Computed values

r2SCAN+rVV10 run on Sn (100) contact to monolayer GaTe finished: unrelaxed work of separation W_sep = 0.320 J/m^2, equilibrium interlayer distance deq = 3.57 Å, contact work function = 4.21 eV, vacuum level (VL) shift due to the added sheet = -0.0537 eV
r2SCAN+rVV10 run on monolayer α-In2Se3 (tetrahedral In down) on Rh(100) (remark: the sheet didn't stay whole) finished: unrelaxed work of separation W_sep = 2.97 J/m^2, equilibrium interlayer distance deq = 1.93 Å, contact work function = 5.22 eV, vacuum level (VL) shift due to the added sheet = 0.127 eV
r2SCAN+rVV10 run on MoSi2 (110) contact to monolayer PtSe2 finished: unrelaxed work of separation W_sep = 1.11 J/m^2, equilibrium interlayer distance deq = 2.62 Å, contact work function = 4.11 eV, vacuum level (VL) shift due to the added sheet = 0.735 eV
r2SCAN+rVV10 run on monolayer MoTe2 on Bi(01-12) finished: unrelaxed work of separation W_sep = 0.356 J/m^2, equilibrium interlayer distance deq = 3.72 Å, contact work function = 4.15 eV, vacuum level (VL) shift due to the added sheet = 0.0379 eV
r2SCAN+rVV10 run on In (101) contact to monolayer PdS2 finished: unrelaxed work of separation W_sep = 0.501 J/m^2, equilibrium interlayer distance deq = 2.79 Å, contact work function = 3.94 eV, vacuum level (VL) shift due to the added sheet = 0.475 eV
r2SCAN+rVV10 run on RuAl (110) contact to monolayer WSSe (S side down) finished: unrelaxed work of separation W_sep = 1.32 J/m^2, equilibrium interlayer distance deq = 2.37 Å, contact work function = 4.84 eV, vacuum level (VL) shift due to the added sheet = -0.852 eV
r2SCAN+rVV10 run on Cd (0001) contact to monolayer MoSi2N4 finished: unrelaxed work of separation W_sep = 0.399 J/m^2, equilibrium interlayer distance deq = 3.31 Å, contact work function = 3.92 eV, vacuum level (VL) shift due to the added sheet = -0.373 eV
r2SCAN+rVV10 run on monolayer HfS2 on Pd(111) finished: unrelaxed work of separation W_sep = 1.31 J/m^2, equilibrium interlayer distance deq = 2.10 Å, contact work function = 5.34 eV, vacuum level (VL) shift due to the added sheet = 0.0183 eV
r2SCAN+rVV10 run on Nb (110) contact to monolayer WSSe (Se side down) finished: unrelaxed work of separation W_sep = 1.37 J/m^2, equilibrium interlayer distance deq = 2.46 Å, contact work function = 4.72 eV, vacuum level (VL) shift due to the added sheet = 0.111 eV
r2SCAN+rVV10 run on monolayer SnS2 on 1T-TaS2 finished: unrelaxed work of separation W_sep = 0.243 J/m^2, equilibrium interlayer distance deq = 3.30 Å, contact work function = 5.19 eV, vacuum level (VL) shift due to the added sheet = 0.0910 eV
r2SCAN+rVV10 run on As (0001) contact to monolayer antimonene finished: unrelaxed work of separation W_sep = 0.235 J/m^2, equilibrium interlayer distance deq = 3.43 Å, contact work function = 4.36 eV, vacuum level (VL) shift due to the added sheet = -0.200 eV
r2SCAN+rVV10 run on VTe2 contact to monolayer PdS2 finished: unrelaxed work of separation W_sep = 0.292 J/m^2, equilibrium interlayer distance deq = 3.30 Å, contact work function = 4.80 eV, vacuum level (VL) shift due to the added sheet = 0.111 eV
r2SCAN+rVV10 run on TiC (100) contact to monolayer MoS2 finished: unrelaxed work of separation W_sep = 0.450 J/m^2, equilibrium interlayer distance deq = 3.12 Å, contact work function = 4.66 eV, vacuum level (VL) shift due to the added sheet = 0.0795 eV
r2SCAN+rVV10 run on monolayer antimonene on Ir(111) finished: unrelaxed work of separation W_sep = 1.88 J/m^2, equilibrium interlayer distance deq = 2.39 Å, contact work function = 5.62 eV, vacuum level (VL) shift due to the added sheet = -1.09 eV
r2SCAN+rVV10 run on monolayer GeS on Pt(100) (remark: the sheet didn't stay whole) finished: unrelaxed work of separation W_sep = 3.33 J/m^2, equilibrium interlayer distance deq = 1.76 Å, contact work function = 5.81 eV, vacuum level (VL) shift due to the added sheet = -1.58 eV
r2SCAN+rVV10 run on Pd (100) contact to monolayer MoS2 finished: unrelaxed work of separation W_sep = 1.66 J/m^2, equilibrium interlayer distance deq = 2.21 Å, contact work function = 5.16 eV, vacuum level (VL) shift due to the added sheet = -0.0321 eV
r2SCAN+rVV10 run on PdTe2 contact to monolayer PdS2 finished: unrelaxed work of separation W_sep = 0.307 J/m^2, equilibrium interlayer distance deq = 3.12 Å, contact work function = 4.80 eV, vacuum level (VL) shift due to the added sheet = -0.0692 eV
r2SCAN+rVV10 run on Ta (100) contact to monolayer MoSi2N4 (remark: the sheet didn't stay whole) finished: unrelaxed work of separation W_sep = 0.891 J/m^2, equilibrium interlayer distance deq = 2.51 Å, contact work function = 3.93 eV, vacuum level (VL) shift due to the added sheet = -0.489 eV
r2SCAN+rVV10 run on Ga (010) contact to monolayer Sb2Te3 finished: unrelaxed work of separation W_sep = 0.663 J/m^2, equilibrium interlayer distance deq = 2.46 Å, contact work function = 4.88 eV, vacuum level (VL) shift due to the added sheet = -0.474 eV
r2SCAN+rVV10 run on Tl (0001) contact to monolayer PtTe2 finished: unrelaxed work of separation W_sep = 0.579 J/m^2, equilibrium interlayer distance deq = 3.02 Å, contact work function = 3.63 eV, vacuum level (VL) shift due to the added sheet = 0.773 eV
r2SCAN+rVV10 run on Sb (01-12) contact to monolayer Sb2Te3 finished: unrelaxed work of separation W_sep = 0.364 J/m^2, equilibrium interlayer distance deq = 3.46 Å, contact work function = 4.23 eV, vacuum level (VL) shift due to the added sheet = 0.0663 eV
r2SCAN+rVV10 run on Mg (0001) contact to monolayer SnSe finished: unrelaxed work of separation W_sep = 0.651 J/m^2, equilibrium interlayer distance deq = 2.83 Å, contact work function = 3.89 eV, vacuum level (VL) shift due to the added sheet = 0.107 eV
r2SCAN+rVV10 run on NiAl (110) contact to monolayer WS2 finished: unrelaxed work of separation W_sep = 0.608 J/m^2, equilibrium interlayer distance deq = 2.51 Å, contact work function = 4.81 eV, vacuum level (VL) shift due to the added sheet = -0.238 eV
r2SCAN+rVV10 run on PdTe2 contact to monolayer InSe finished: unrelaxed work of separation W_sep = 0.287 J/m^2, equilibrium interlayer distance deq = 3.18 Å, contact work function = 4.79 eV, vacuum level (VL) shift due to the added sheet = -0.0416 eV